1. Pd<sub>5</sub>B in No. 139, +1.2% uniaxial strain along [110]: PET-OMAD-S (machine-learned potential) strain energy E<sub>s</sub> 0.988 meV/atom, σ<sub>uniaxial</sub> (tensile > 0) 1.976 GPa
2. Nb<sub>3</sub>Au in No. 223, -3% uniaxial strain along [111], other dimensions held: PET-OMAD-S (machine-learned potential) strain energy E<sub>s</sub> 11.52 meV/atom, σ<sub>uniaxial</sub> (tensile > 0) -7.394 GPa
3. SrCaRu<sub>2</sub>O<sub>6</sub> in No. 38, -3% uniaxial strain along [010]: MACE-MPA-0 (machine-learned potential) strain energy E<sub>s</sub> 7.398 meV/atom, σ<sub>uniaxial</sub> (tensile > 0) -6.243 GPa
4. WNbCo<sub>6</sub> in No. 123, +3.6% biaxial strain in the (001) plane: PET-MAD-S 1.6 (machine-learned potential) strain energy E<sub>s</sub> 35.46 meV/atom, mean in-plane stress (negative in compression) 13.01 GPa
5. MgTa2O6 in P42/mnm, +1.6% uniaxial strain along [001]: PBEsol strain energy E<sub>s</sub> 2.760 meV/atom, σ<sub>uniaxial</sub> (tensile > 0) 5.003 GPa
6. Si<sub>4</sub>GeC<sub>3</sub> in No. 215, -1% biaxial strain in the (110) plane: PBE strain energy E<sub>s</sub> 3.154 meV/atom, mean in-plane stress (negative in compression) -3.558 GPa
7. C49 TiSi2 in Cmcm, +4.5% shear strain between [100] and [010]: PET-MAD-S 1.6 (machine-learned potential) strain energy E<sub>s</sub> 10.12 meV/atom, stress in shear 5.050 GPa
8. Th2CeO6 in Immm, +0.8% uniaxial strain along [001]: PBEsol strain energy E<sub>s</sub> 0.606 meV/atom, σ<sub>uniaxial</sub> (tensile > 0) 1.684 GPa
9. AgCu<sub>11</sub>Al<sub>4</sub> in No. 115, +0.5% biaxial strain in the (001) plane: PBE (remark: doubtful) strain energy E<sub>s</sub> 0.381 meV/atom
10. NaLiMn<sub>2</sub>S<sub>4</sub> in No. 6, -4.5% biaxial strain in the (001) plane, other dimensions held: MACE-MPA-0 (machine-learned potential) strain energy E<sub>s</sub> 19.89 meV/atom, mean in-plane stress (negative in compression) -2.555 GPa
11. boron carbide (B<sub>13</sub>C<sub>2</sub>), -1.5% biaxial strain in the (10-10) plane: MACE-MPA-0 (machine-learned potential) strain energy E<sub>s</sub> 3.619 meV/atom, mean in-plane stress (negative in compression) -5.171 GPa
12. TiOHCl in No. 25, -0.8% biaxial strain in the (001) plane: LDA (remark: doubtful) strain energy E<sub>s</sub> 1.168 meV/atom, mean in-plane stress (negative in compression) -2.143 GPa
13. Zr<sub>4</sub>CN<sub>2</sub> in No. 139, +2% uniaxial strain along [110]: PET-OMat-S (machine-learned potential) strain energy E<sub>s</sub> 4.271 meV/atom, σ<sub>uniaxial</sub> (tensile > 0) 4.648 GPa
14. W<sub>2</sub>MoS<sub>3</sub>Se<sub>3</sub>, nanosheet, -1.2% uniaxial strain in its plane, at right angles to a shortest lattice vector: Stillinger-Weber (force field) strain energy E<sub>s</sub> 1.523 meV/atom, uniaxial stress as force per unit width (positive for tension) -1.372 N/m
15. NbTe<sub>2</sub>, nanosheet, -1.2% biaxial strain in its plane: PET-MAD-S 1.6 (machine-learned potential) strain energy E<sub>s</sub> 2.244 meV/atom, mean in-plane stress (σ<sub>xx</sub> + σ<sub>yy</sub>)/2 (negative in compression) -0.764 N/m
16. IrNi<sub>3</sub>Si<sub>4</sub> in No. 6, +2% biaxial strain in the (100) plane: GFN1-xTB (tight binding) (remark: doubtful: it relaxed to a cell whose proportions differ from the given one's by over 8%) strain energy E<sub>s</sub> 4.756 meV/atom, mean in-plane stress (negative in compression) 2.331 GPa